[DFT (r2SCAN)] anatase TiO2 (space group I4_1/amd, tetragonal), silver at the titanium position (remark: this charge state isn't settled): closest silver–oxygen distance, charge state +3 = 1.92 Å, off-center distance of the Ag dopant, charge state +3 = 0.17 Å
[DD-RSH-CAM] β-Ga2O3 (space group C2/m, monoclinic), silver at the gallium position, on the 4i site with 6 O neighbours at a mean 2.00 Å (remark: this charge state isn't settled): closest silver–oxygen distance, charge state +2 = 1.96 Å, off-center distance of the Ag dopant, charge state +2 = 0.07 Å, closest silver–oxygen distance, charge state +1 = 1.96 Å, off-center distance of the Ag dopant, charge state +1 = 0.04 Å, closest silver–oxygen distance, charge state 0 = 2.06 Å, off-center distance of the Ag dopant, charge state 0 = 0.02 Å
[DD-RSH-CAM] monoclinic ZrO2, silver at the zirconium position: closest silver–oxygen distance, charge state -2 = 2.07 Å, off-center distance of the Ag dopant, charge state -2 = 0.52 Å, closest silver–oxygen distance, charge state -3 = 2.27 Å, off-center distance of the Ag dopant, charge state -3 = 0.12 Å
[hybrid DFT (HSE06)] C-type Y2O3, silver in an interstitial position (remark: the guest may have taken a host atom's site; this charge state isn't settled): closest silver–oxygen distance, charge state -2 = 2.28 Å
[DD-RSH-CAM] monoclinic HfO2, silver in an interstitial position: closest silver–oxygen distance, charge state +3 = 1.94 Å, closest silver–oxygen distance, charge state +2 = 2.05 Å, closest silver–oxygen distance, charge state +1 = 2.13 Å, closest silver–oxygen distance, charge state -1 = 2.12 Å
[DD-RSH-CAM] α-Al2O3, silver at the aluminum position: closest silver–oxygen distance, charge state +2 = 1.95 Å, off-center distance of the Ag dopant, charge state +2 = 0.10 Å, closest silver–oxygen distance, charge state +1 = 1.93 Å, off-center distance of the Ag dopant, charge state +1 = 0.04 Å, closest silver–oxygen distance, charge state 0 = 2.03 Å, off-center distance of the Ag dopant, charge state 0 = 0.03 Å
[DD-RSH-CAM] Si2ON2 (space group Cmc2_1, orthorhombic), silver at the silicon position: closest silver–oxygen distance, charge state +1 = 1.91 Å, off-center distance of the Ag dopant, charge state +1 = 0.67 Å, closest silver–oxygen distance, charge state 0 = 1.92 Å, off-center distance of the Ag dopant, charge state 0 = 0.58 Å, closest silver–oxygen distance, charge state -1 = 1.97 Å, off-center distance of the Ag dopant, charge state -1 = 0.41 Å